Task: estimate the ωB97X-D3(BJ) result for gaseous GeF2Br (name: bromodifluorogermyl radical).
Answer: net Hirshfeld charge on the Ge atom 0.51 e, Hirshfeld (stockholder) charge of each F atom -0.22 e, net Hirshfeld charge on the Br atom -0.07 e, Hirshfeld spin density on Ge 0.62, Hirshfeld spin population on each F atom 0.09 and Hirshfeld spin density on Br 0.21

Q: What does ωB97X-D3(BJ) give for gaseous Ge(NMe2)2⁺ (doublet, cation of: bis(dimethylamido)germanium)?
A: The net Hirshfeld charge on the Ge atom is 0.43 e, the Hirshfeld charge of the most electron-rich dimethylamido ligand is 0.11 e, the highest Hirshfeld charge on an NMe2 ligand is 0.45 e, the Hirshfeld spin density on Ge is 0.05, the minimum Hirshfeld-partitioned net spin population of an N(CH₃)₂ ligand is 0.04 and the highest dimethylamido-group spin population (Hirshfeld) is 0.91.

Q: What does ωB97X-D3(BJ) give for gaseous GeF2(OH)2⁻ (doublet, anion of: difluorodihydroxygermane)?
A: The net Hirshfeld charge on the Ge atom is 0.30 e, the Hirshfeld (stockholder) charge of each F atom is -0.37 e, the net Hirshfeld charge per coordinated OH group is -0.28 e, the Hirshfeld spin density on Ge is 0.64, the Hirshfeld spin population on each F atom is 0.12 and the Hirshfeld spin population per hydroxo ligand is 0.06.

Task: estimate the ωB97X-D3(BJ) result for gaseous GeCpMe3 (name: (cyclopentadienyl)trimethylgermane).
Answer: net Hirshfeld charge on the Ge atom 0.41 e, Hirshfeld charge of the cyclopentadienyl ligand -0.14 e and Hirshfeld charge on each CH3 ligand -0.09 e

Q: What does ωB97X-D3(BJ) give for gaseous Ge(OH)4⁺ (doublet, cation of: tetrahydroxygermane)?
A: The net Hirshfeld charge on the Ge atom is 0.79 e, the lowest charge on any coordinated OH group from Hirshfeld population analysis is -0.04 e, the max. Hirshfeld charge per OH ligand is 0.15 e, the Hirshfeld spin density on Ge is 0.00, the minimum hydroxo ligand spin population (Hirshfeld) is -0.01 and the maximum integrated Hirshfeld spin density on one hydroxyl ligand is 0.53.

Task: estimate the ωB97X-D3(BJ) result for gaseous GeCl3(NHMe)⁺ (doublet, cation of: trichloro(methylamino)germane).
Answer: net Hirshfeld charge on the Ge atom 0.52 e, Hirshfeld (stockholder) charge of each Cl atom -0.01 e, Hirshfeld charge on the methylamido ligand 0.52 e, Hirshfeld spin density on Ge 0.03, Hirshfeld spin population on each Cl atom 0.02 and Hirshfeld spin population on the methylamido ligand 0.94

Q: What does ωB97X-D3(BJ) give for gaseous GeH2Et2⁺ (doublet, cation of: diethylgermane)?
A: The net Hirshfeld charge on the Ge atom is 0.51 e, the Hirshfeld charge on each terminal H atom bonded to the central Ge is -0.01 e, the least positive Hirshfeld charge on one ethyl ligand is 0.11 e, the most positive Hirshfeld charge on one ethyl ligand is 0.41 e, the Hirshfeld spin density on Ge is 0.22 and the Hirshfeld spin density on each terminal H of the central Ge atom is 0.01.

Task: estimate the ωB97X-D3(BJ) result for gaseous GeH2(C2H4)⁺ (doublet, cation of: (ethylene)dihydridogermanium).
Answer: net Hirshfeld charge on the Ge atom 0.57 e, Hirshfeld charge on each terminal H atom bonded to the central Ge 0.03 e, q_Hirshfeld(C2H4) 0.37 e, Hirshfeld spin density on Ge 0.49, Hirshfeld spin density on each terminal H of the central Ge atom 0.01 and Hirshfeld spin population on the ethylene ligand 0.49

Q: What does ωB97X-D3(BJ) give for gaseous GeF4(NMe3)⁻ (doublet, anion of: tetrafluoro(trimethylamine)germanium)?
A: The net Hirshfeld charge on the Ge atom is 0.34 e, the Hirshfeld q_min(F) is -0.34 e, the highest Hirshfeld charge on any F atom is -0.30 e, the Hirshfeld charge on the trimethylamine ligand is -0.02 e, the Hirshfeld spin density on Ge is 0.56 and the lowest Hirshfeld atomic spin density among the F atoms is 0.02.

Q: What does ωB97X-D3(BJ) give for gaseous GeMe3Et (name: ethyltrimethylgermane)?
A: The net Hirshfeld charge on the Ge atom is 0.40 e, the Hirshfeld charge on each CH3 ligand is -0.10 e and the Hirshfeld partial charge on the ethyl (Et) ligand is -0.09 e.

Q: What does ωB97X-D3(BJ) give for gaseous GeCl3(OH)⁺ (doublet, cation of: trichloro(hydroxy)germane)?
A: The net Hirshfeld charge on the Ge atom is 0.59 e, the Hirshfeld q_min(Cl) is 0.04 e, the highest Hirshfeld charge on any Cl atom is 0.19 e, the hydroxo ligand Hirshfeld charge q(OH) is -0.03 e, the Hirshfeld spin density on Ge is 0.01 and the lowest Hirshfeld atomic spin density among the Cl atoms is 0.00.

Task: estimate the ωB97X-D3(BJ) result for gaseous Ge(OEt)2⁺ (doublet, rearranged, cation of: diethoxogermanium).
Answer: net Hirshfeld charge on the Ge atom 0.65 e and Hirshfeld spin density on Ge 0.03

Task: estimate the ωB97X-D3(BJ) result for gaseous GeCl3(OMe)⁺ (doublet, cation of: trichloro(methoxy)germane).
Answer: net Hirshfeld charge on the Ge atom 0.54 e, Hirshfeld (stockholder) charge of each Cl atom 0.02 e, net Hirshfeld charge on the methoxide ligand 0.42 e, Hirshfeld spin density on Ge 0.01, Hirshfeld spin population on each Cl atom 0.02 and Hirshfeld spin population of the methoxide ligand 0.96

Q: What does ωB97X-D3(BJ) give for gaseous GeMe⁺ (singlet, cation of: methylgermanium)?
A: The net Hirshfeld charge on the Ge atom is 0.90 e and the q_Hirshfeld(CH₃) is 0.10 e.

Task: estimate the ωB97X-D3(BJ) result for gaseous GeH2(OH)2 (name: dihydroxygermane).
Answer: net Hirshfeld charge on the Ge atom 0.47 e, Hirshfeld charge on each terminal H atom bonded to the central Ge -0.05 e and net Hirshfeld charge per coordinated OH group -0.19 e

Task: estimate the ωB97X-D3(BJ) result for gaseous GeMe3(O2CH) (name: (formato)trimethylgermane).
Answer: net Hirshfeld charge on the Ge atom 0.48 e, Hirshfeld charge on each CH3 ligand -0.06 e and Hirshfeld charge on the formato ligand -0.29 e

Q: What does ωB97X-D3(BJ) give for gaseous Ge(O)H2⁺ (doublet, cation of: dihydridooxogermanium) (remark: the ion is at best metastable)?
A: The net Hirshfeld charge on the Ge atom is 0.89 e, the net Hirshfeld charge on the O atom is -0.04 e, the Hirshfeld (stockholder) charge of each H atom is 0.08 e, the Hirshfeld spin density on Ge is 0.02, the Hirshfeld spin density on O is 0.94 and the Hirshfeld spin population on each H atom is 0.02.

Task: estimate the ωB97X-D3(BJ) result for gaseous GeF3⁻ (singlet, anion of: trifluorogermyl radical).
Answer: net Hirshfeld charge on the Ge atom 0.08 e and Hirshfeld (stockholder) charge of each F atom -0.36 e

Task: estimate the ωB97X-D3(BJ) result for gaseous GeCl(NMe2)⁺ (doublet, cation of: chloro(dimethylamido)germanium).
Answer: net Hirshfeld charge on the Ge atom 0.58 e, net Hirshfeld charge on the Cl atom -0.05 e, NMe₂ fragment Hirshfeld charge 0.47 e, Hirshfeld spin density on Ge 0.04, Hirshfeld spin density on Cl 0.01 and Hirshfeld spin population on the dimethylamido ligand 0.95

Task: estimate the ωB97X-D3(BJ) result for gaseous GeI⁻ (triplet, anion of: iodogermylidyne radical).
Answer: net Hirshfeld charge on the Ge atom -0.54 e, net Hirshfeld charge on the I atom -0.46 e, Hirshfeld spin density on Ge 1.83 and Hirshfeld spin density on I 0.17

Q: What does ωB97X-D3(BJ) give for gaseous GeMe3(OiPr) (name: isopropoxytrimethylgermane)?
A: The net Hirshfeld charge on the Ge atom is 0.46 e, the least positive Hirshfeld charge on one methyl ligand is -0.09 e, the maximum Hirshfeld charge on a single methyl ligand is -0.07 e and the Hirshfeld charge of the isopropoxy group is -0.21 e.

Q: What does ωB97X-D3(BJ) give for gaseous GeOF2⁻ (doublet, anion of: difluorooxogermanium)?
A: The net Hirshfeld charge on the Ge atom is 0.23 e, the net Hirshfeld charge on the O atom is -0.57 e, the Hirshfeld (stockholder) charge of each F atom is -0.33 e, the Hirshfeld spin density on Ge is 0.56, the Hirshfeld spin density on O is 0.30 and the Hirshfeld spin population on each F atom is 0.07.

Task: estimate the ωB97X-D3(BJ) result for gaseous GeCl4(NH3) (name: amminetetrachlorogermanium).
Answer: net Hirshfeld charge on the Ge atom 0.40 e, Hirshfeld q_min(Cl) -0.20 e, highest Hirshfeld charge on any Cl atom -0.15 e and Hirshfeld charge on the NH3 ligand 0.26 e

Q: What does ωB97X-D3(BJ) give for gaseous GeH2F⁻ (singlet, anion of: fluorogermyl radical)?
A: The net Hirshfeld charge on the Ge atom is -0.26 e, the Hirshfeld (stockholder) charge of each H atom is -0.18 e and the net Hirshfeld charge on the F atom is -0.39 e.